DFT results

Compound	Space group	Case	Method	Remark	Result
InTiI4	#12	-	r2SCAN+U+rVV10 shifted to the HSE06 gap	-	direct absorption at 589 nm 23 per μm
Rb2CdP2O7	#14	-	r²SCAN	-	rms displacement at 298 K (Rb, a) 0.153 Å; rms displacement at 298 K (Rb, b) 0.138 Å; rms displacement at 298 K (Rb, c) 0.143 Å; rms displacement at 298 K (Cd, a) 0.099 Å; rms displacement at 298 K (Cd, b) 0.113 Å; rms displacement at 298 K (Cd, c) 0.121 Å
Na2CuP	#63	holes	HSE06 + spin-orbit coupling	-	highest power factor over relaxation time (with a coefficient of at least 100 microvolt per K, 300 K) 3.8 ×10¹⁰ W/(m K² s)
cubic praseodymium nitride (100) with a rhombohedral GST124(0001) overlayer	-	-	r2SCAN+rVV10 with HSE06 band edges	4f levels left out; this method missed its lab check	valence offset (film less substrate) 0.23 eV; conduction offset (film less substrate) -0.08 eV
BiAsSe3	P21/m	-	HSE06 + spin-orbit coupling	-	undoped carriers of each sign (300 K) 4.3e+13 per cm³
Hf2AuC	#63	-	r²SCAN	-	field gradient Vzz (Au) 25.1 ×10²¹ V/m²; field gradient's asymmetry (Au) 0.13; quadrupole coupling size (Au) 331 MHz; highest NQR line (Au) 166 MHz
B2CS	#122	B_i	r2SCAN with HSE06 band edges	further charges may be stable	transition level above valence band (+1/0) 1.31 eV; transition level below conduction band (+1/0) 0.91 eV
CaCuScTe3	#11	-	HSE06 + spin-orbit coupling	-	undoped conductivity over relaxation time (best conducting, 300 K) 4.1e-06 ×10¹⁸ per Ω m s; undoped conductivity over relaxation time (second, 300 K) 2.4e-06 ×10¹⁸ per Ω m s; undoped conductivity over relaxation time (third, 300 K) 8e-07 ×10¹⁸ per Ω m s
NaTeF6	#149	-	HSE	-	calculated least direct gap 1.81 eV; calculated band gap with spin-orbit coupling 1.54 eV
Ni3Pd2Pt3	#47	-	r2SCAN + spin-orbit coupling	-	magnetic anisotropy constant 1.15 MJ/m³; magnetic anisotropy energy 0.26 meV per magnetic atom; magnetic anisotropy field 6.3 T; magnetic hardness parameter 2.61; bound on the energy product 42 kJ/m³
BaBi2O6	#70	holes	HSE06 + spin-orbit coupling	-	highest power factor over relaxation time (300 K) 8.1 ×10¹⁰ W/(m K² s); highest power factor over relaxation time (600 K) 21 ×10¹⁰ W/(m K² s); highest power factor over relaxation time (900 K) 25 ×10¹⁰ W/(m K² s)
RaFeOsO6	P312	-	r2SCAN+U	-	quadrupole coupling size (Os) 1057 MHz; highest NQR line (Os) 528 MHz